Calculated properties

Crystal & Symmetry & Method & Remark & Result \\
\hline
SnPb2CGe2 & P3m1 & optB86b-vdW & - & volume 25.4 Å³ per atom \\
SnZrBa$_{2}$O$_{6}$ & P4/mmm & GGA-PBE & doubtful & hole effective mass (harmonic mean over directions) 1.248 mₑ \\